Calculated properties

## amorphous SiOCN with 11% H (modelled as Si40O40N18C10H14), reaction Si-C + CH3OH → Si-OCH3 + H-C of one molecule with one Si-C bond, at one 1.88 Å bond picked as typical, with the attacked Si bonded to 2 O, 1 N and 1 C, and the leaving C to 2 H and 2 Si at angles of 106°, 106° and 129° to the bond, with the molecule beside it, before it reacts
r2SCAN+rVV10 results
remark: the glass is a bond-switching model
distance of the departing carbon atom from the attacked silicon atom: 1.89 Å
r(Si_attacked–O_molecule): 5.07 Å
interatomic distance between the reacting molecule's O and the migrating H: 0.97 Å
d(C_leaving–H_transferred): 5.69 Å